| Compound | Symmetry | Case | Functional | Remark | Result |
|---|---|---|---|---|---|
| InP | - | gallium-for-phosphorus substitution (Ga_P), defect charge 0, total spin 1, approximate point group C3v | PBEsol on HSE06 geometries | the ground state is unsure | combined contribution of all gallium atoms to the net spin magnetisation 0.52 electrons; combined contribution of all indium atoms to the net spin magnetisation 0.60 electrons; combined contribution of all phosphorus atoms to the net spin magnetisation 0.87 electrons |
| β-Ga₂O₃ | - | mercury-for-gallium substitution (Hg_Ga), charge +1, spin 1, on the Ga site with 6 O at a mean 2.00 Å, about Cs symmetry | r2SCAN on HSE06 geometries | - | combined contribution of all gallium atoms to the net spin magnetisation -0.01 electrons; combined contribution of all mercury atoms to the net spin magnetisation 0.41 electrons; combined contribution of all oxygen atoms to the net spin magnetisation 1.60 electrons |
| MgO | - | gallium–vacancy defect pair (Ga_Mg–Va_Mg), charge +1, spin 1, approx. C2v | PBEsol on HSE06 geometries | - | combined contribution of all gallium atoms to the net spin magnetisation 0.00 electrons; combined contribution of all magnesium atoms to the net spin magnetisation -0.02 electrons; combined contribution of all oxygen atoms to the net spin magnetisation 2.02 electrons |
| HfZrO₄ | Pc | gallium–nitrogen defect pair (Ga_Hf–N_O), polar orthorhombic polymorph, (001) planes occupied alternately by hafnium and zirconium, net charge -1, electron spin 1/2, at the oxygen position averaging 2.11 Å from 2 Hf and 1 Zr, symmetry close to C1 | r2SCAN on HSE06 geometries | this charge is never the stable one | combined contribution of all gallium atoms to the net spin magnetisation -0.01 electrons; combined contribution of all hafnium atoms to the net spin magnetisation -0.01 electrons; combined contribution of all nitrogen atoms to the net spin magnetisation 0.86 electrons; combined contribution of all oxygen atoms to the net spin magnetisation 0.16 electrons; combined contribution of all zirconium atoms to the net spin magnetisation -0.01 electrons |
| rutile TiO₂ | P4₂/mnm | gallium–vacancy defect pair (Ga_Ti–Va_O), charge state 0, total spin 1/2, approximate point group C1 | DD-PBE0 on HSE06 geometries | the defect's images may have set the spin's place | combined contribution of all gallium atoms to the net spin magnetisation 0.00 electrons; combined contribution of all oxygen atoms to the net spin magnetisation 0.03 electrons; combined contribution of all titanium atoms to the net spin magnetisation 0.97 electrons |
| GaN | - | indium–lithium defect pair (In_Ga–Li_Ga), -1 charge state, S = 1/2, symmetry close to Cs | HSE06 hybrid DFT | - | combined contribution of all gallium atoms to the net spin magnetisation -0.02 electrons; combined contribution of all indium atoms to the net spin magnetisation 0.00 electrons; combined contribution of all lithium atoms to the net spin magnetisation 0.02 electrons; combined contribution of all nitrogen atoms to the net spin magnetisation 1.00 electrons |
| InGaZnO₄ | P2/m | nitrogen–vacancy defect pair (N_O–Va_In), Ga and Zn ordered in rows, charge -1, spin 1/2, on the In site with 6 O at a mean 2.19 Å and the O site with 1 Ga and 3 In at a mean 2.15 Å, about C1 symmetry | PBEsol on HSE06 geometries | this charge is never the stable one | combined contribution of all gallium atoms to the net spin magnetisation 0.00 electrons; combined contribution of all indium atoms to the net spin magnetisation 0.01 electrons; combined contribution of all nitrogen atoms to the net spin magnetisation 0.63 electrons; combined contribution of all oxygen atoms to the net spin magnetisation 0.35 electrons; combined contribution of all zinc atoms to the net spin magnetisation 0.01 electrons |